Computed values

crystal	space group	case	theory	result
Sc2PtPdGa2	P-6m2	lattice fixed to that of Ti2PtPdGa2	HSEsol	computed band gap 0.00 eV
C16H4Br4N4	P-1	biaxially strained by +1.2% in the (100) plane	rVV10	atomic volume 13.5 A^3/atom